We ran HSE06 on r2SCAN+rVV10 geometries on an SnS-type monolayer of GeS (at +4% strain along the zigzag axis with the other axis held, uniform polarization reversal at fixed lattice) (remark: not checked against measurements; not at this method's own saddle) and found that its ferroelectric switching barrier is 514.06 meV per 4-atom cell. When a one-monolayer-thick SnS nanosheet adopting the SnS structure type (at -2% biaxial strain, uniform polarization reversal at fixed lattice) is calculated with r2SCAN+rVV10 (remark: not checked against measurements), the ferroelectric switching barrier is 63.75 meV per 4-atom cell. We ran PBEsol on SnS-structured monolayer GeSe (at +4% strain along the armchair axis with the other axis held, uniform polarization reversal at fixed lattice) (remark: not checked against measurements) and found that its ferroelectric switching barrier is 84.87 meV per 4-atom cell. We ran PBEsol on SnS-structured monolayer SnSe (at +4% strain along the armchair axis with the other axis held, uniform polarization reversal at fixed lattice) (remark: not checked against measurements) and found that its ferroelectric switching barrier is 15.62 meV per 4-atom cell. We ran r2SCAN on SnS-structured monolayer SnTe (at -2% strain along the zigzag axis with the other axis held, uniform polarization reversal at fixed lattice) (remark: not checked against measurements) and found that its ferroelectric switching barrier is 31.10 meV per 4-atom cell.